First-principles data

We ran r2SCAN meta-GGA on Ba2LaTaO6 (P2_1/c, #14) (+4.5% [001]/[010] shear strain) and found that its mean nearest-neighbor separation is 2.182 Å, its smallest first-neighbour distance of tantalum is 1.995 Å and its d_max from Ta to its first coordination shell is 2.018 Å.
We ran r2SCAN meta-GGA on Rb2HgF6 (Fm-3m, #225) (fixed Cs2HgF6 cell) and found that its mean nearest-neighbor separation is 2.346 Å and its mean Rb-site bond distance (CN = 12) is 3.213 Å.
We ran r2SCAN meta-GGA on Mg2Ti3GaO8 (R-3m, #166) (fixed Mg2Al3GaO8 cell) and found that its mean nearest-neighbor separation is 1.896 Å and its mean Ti-site bond distance (CN = 6) is 1.994 Å.
When Co5Ga4Al (P4/mmm) (+1.5% uniaxial strain along [110], other dimensions held) is calculated with r2SCAN meta-GGA, the mean nearest-neighbor separation is 2.458 Å, the smallest first-neighbour distance of cobalt is 2.453 Å and the d_max from Co to its first coordination shell is 2.489 Å.
When NbMoSe4 (P-3m1, #164) (+1.5% [11-20] uniaxial strain, lateral dimensions fixed) is calculated with r²SCAN+D3(BJ), the mean nearest-neighbor separation is 2.561 Å, the smallest first-neighbour distance of molybdenum is 2.542 Å and the d_max from Mo to its first coordination shell is 2.554 Å.
When Ir7Sb (Fm-3m, #225) (fixed Pt7Sb cell) is calculated with r2SCAN meta-GGA, the mean nearest-neighbor separation is 2.825 Å and the mean Ir-site bond distance (CN = 12) is 2.825 Å.
We ran r2SCAN meta-GGA on Cu2GeAs2 (I-42d, #122) (fixed Cu2GeP2 cell) and found that its mean nearest-neighbor separation is 2.290 Å and its mean As-site bond distance (CN = 5) is 2.312 Å.
We ran r2SCAN meta-GGA on PtPdSi2 (P2_1/m, #11) (+3.6% biaxial strain parallel to (010), zero out-of-plane strain) and found that its mean nearest-neighbor separation is 2.462 Å, its smallest first-neighbour distance of palladium is 2.465 Å and its d_max from Pd to its first coordination shell is 3.014 Å.
We ran r2SCAN meta-GGA on NbGeO4 (I-4) (remark: doubtful: two programs disagree under PBEsol) and found that its mean nearest-neighbor separation is 1.831 Å and its mean Nb-site bond distance (CN = 4) is 1.883 Å.
We ran DFT (PBEsol) on CuAu-ordered GaP0.5As0.5 (P-4m2, #115) (+2% biaxial strain parallel to (001), zero out-of-plane strain) and found that its mean nearest-neighbor separation is 2.420 Å, its smallest first-neighbour distance of arsenic is 2.463 Å and its d_max from As to its first coordination shell is 2.463 Å.
We ran r2SCAN meta-GGA on La4Au3Cu (Pmm2, #25) (fixed La4Ir3Cu cell) and found that its mean nearest-neighbor separation is 2.936 Å and its mean radius of the first coordination shell around the gold site is 3.029 Å.
We ran DFT (PBEsol) on Ti5Co4Al (P4/mmm) (-3% biaxial strain in the (110) plane, other dimensions held) and found that its mean nearest-neighbor separation is 2.486 Å, its smallest first-neighbour distance of aluminum is 2.727 Å and its d_max from Al to its first coordination shell is 2.831 Å.
When Fe3Ga2Si4 (Cmcm) (on the lattice of Fe3Al2Si4) is calculated with r2SCAN meta-GGA, the mean nearest-neighbor separation is 2.354 Å and the mean Ga-site bond distance (CN = 11) is 2.618 Å.
When K2Ag2CuPdS4 (Cm) (on the lattice of K2Na2CuPdS4) is calculated with r2SCAN meta-GGA (remark: doubtful: a control may not isolate what it is meant to, or may not be quite as described), the mean nearest-neighbor separation is 2.536 Å and the mean radius of the first coordination shell around the silver site is 2.872 Å.
We ran r2SCAN meta-GGA on Co2AlGa2 (P-3m1, #164) (fixed Co2AlSi2 cell) and found that its mean nearest-neighbor separation is 2.299 Å and its mean Ga-site bond distance (CN = 11) is 2.554 Å.
When Sr3Ga2As4 (C2/c, #15) (+1.6% biaxial strain parallel to (100), zero out-of-plane strain) is calculated with HSE06 hybrid DFT, the mean nearest-neighbor separation is 2.707 Å, the smallest first-neighbour distance of gallium is 2.493 Å and the d_max from Ga to its first coordination shell is 2.567 Å.
When Co4PtRh3 (R3m, #160) (fixed Co4PtMn3 cell) is calculated with DFT (PBEsol), the mean nearest-neighbor separation is 2.407 Å and the mean Rh-site bond distance (CN = 12) is 2.540 Å.
We ran DFT (PBEsol) on TbCuAs2 (P4/nmm) (+1.5% biaxial strain in the (001) plane, other dimensions held) and found that its mean nearest-neighbor separation is 2.677 Å, its smallest first-neighbour distance of terbium is 2.948 Å and its d_max from Tb to its first coordination shell is 3.170 Å.
We ran DFT (PBEsol) on MgSbF5 (P-1, #2) (fixed MgAuF5 cell) (remark: doubtful) and found that its mean nearest-neighbor separation is 2.009 Å.
We ran r2SCAN meta-GGA on Hf4Pt2In5 (P2/m, #10) (-2.25% biaxial strain parallel to (001), zero out-of-plane strain) and found that its mean nearest-neighbor separation is 2.775 Å, its smallest first-neighbour distance of indium is 2.799 Å and its d_max from In to its first coordination shell is 3.450 Å.
When Ti4FeNi3 (P4/mmm, #123) (fixed Ti4FePd3 cell) is calculated with r2SCAN meta-GGA, the mean nearest-neighbor separation is 2.679 Å and the mean Ni-site bond distance (CN = 12) is 2.789 Å.
We ran DFT (PBEsol) on Co2AgCu (R-3m, #166) (udud magnetic order) and found that its mean nearest-neighbor separation is 2.520 Å.
We ran r2SCAN meta-GGA on PtRh3Cu2Al10 (Amm2) (on the lattice of Ag3PtCu2Al10) and found that its mean nearest-neighbor separation is 2.611 Å and its mean Rh-site bond distance (CN = 12) is 2.712 Å.
When Cu4CdAl (C2/m, #12) (fixed Cu4ZnAl cell) is calculated with DFT (PBEsol), the mean nearest-neighbor separation is 2.503 Å and the mean Cd-site bond distance (CN = 12) is 2.610 Å.
When TaMoCN (P3m1, #156) (+1% biaxial strain parallel to (0001), zero out-of-plane strain) is calculated with r2SCAN meta-GGA, the mean nearest-neighbor separation is 2.212 Å, the smallest first-neighbour distance of nitrogen is 2.184 Å and the d_max from N to its first coordination shell is 2.272 Å.
When barium dititanate (Pnma, #62) (+1.6% [010] uniaxial strain, lateral dimensions fixed) is calculated with r2SCAN meta-GGA, the mean nearest-neighbor separation is 1.945 Å, the smallest first-neighbour distance of barium is 2.744 Å and the d_max from Ba to its first coordination shell is 3.094 Å.
When iron(II) oxide (P6_3mc, #186) (fixed CoO cell) is calculated with DFT (PBEsol) (remark: doubtful), the mean nearest-neighbor separation is 1.824 Å and the mean Fe-site bond distance (CN = 4) is 1.889 Å.
When NaAuH2S2 (Pm, #6) (fixed NaAgH2S2 cell) is calculated with r2SCAN meta-GGA, the mean nearest-neighbor separation is 1.764 Å and the mean Au-site bond distance (CN = 3) is 2.508 Å.
When Mo2W5 (R-3m) (on the lattice of Ta2W5) is calculated with r2SCAN meta-GGA, the mean nearest-neighbor separation is 2.768 Å and the mean Mo-site bond distance (CN = 8) is 2.772 Å.
When LuInCl2Br4 (C2) (on the lattice of YLuCl2Br4) is calculated with HSE06+D3, the mean nearest-neighbor separation is 2.639 Å and the mean In-site bond distance (CN = 6) is 2.654 Å.
We ran r2SCAN meta-GGA on LaY2O4I (P4/mmm) (on the lattice of LaBi2O4I) and found that its mean nearest-neighbor separation is 2.427 Å and its mean Y-site bond distance (CN = 4) is 2.187 Å.
We ran r2SCAN meta-GGA on Cu5Al6 (Immm, #71) (fixed Pt5Al6 cell) and found that its mean nearest-neighbor separation is 2.606 Å and its mean radius of the first coordination shell around the copper site is 2.778 Å.